Q: What does r2SCAN+rVV10 give for the band of the rock of CH3 bonded to C (mixed with the C-C stretch of CH3 bonded to C; the 3rd highest in wavenumber of 4 such; 2 modes per cell) at the reacting site before the step O-AlMe(OiPr)* + H2O → O-Al(OH)(OiPr)* + CH4 (earlier: AlMe2(OiPr) monomer binds at O-H and loses Me as CH4) on amorphous InGaZnO4 with 6.9 OH/nm² (lateral cell size 1.2 nm²) (remark: not checked against measurements; one small patch, and a learned potential made the glass)?
A: The integrated IR absorption intensity per cell, polarised along the surface normal is 1.1 km/mol.

Q: What does ωB97M-V//ωB97X-D3(BJ) give for the gas-phase formation of InI3 and CH4 from In(CH3)I2 and HI by protonolysis?
A: The Eckart-barrier tunneling enhancement factor at the highest saddle point at 100 °C is 2.5, the Eckart-barrier tunneling enhancement factor at the highest saddle point at 200 °C is 1.7, the Eckart-barrier tunneling enhancement factor at the highest saddle point at 300 °C is 1.4 and the Eckart-barrier tunneling enhancement factor at the highest saddle point at 400 °C is 1.3.